First-principles data

With detailed balance with unit sticking on r²SCAN+rVV10//rev-vdW-DF2, we obtain for Al(acac)I2 adsorbed on Al/Cu-terminated η2-CuAl(001) (axes b < c < a) (acac: acetylacetonate) (remark: the same calculation in rev-vdW-DF2 missed its lab check on binding energies; some starts fell apart, so it may be short-lived) a log10 of the desorption rate constant in s⁻¹ (200 °C) of -6.4, a log10 of the desorption rate constant in s⁻¹ (300 °C) of -1.8 and a log10 of the desorption rate constant in s⁻¹ (400 °C) of 1.4.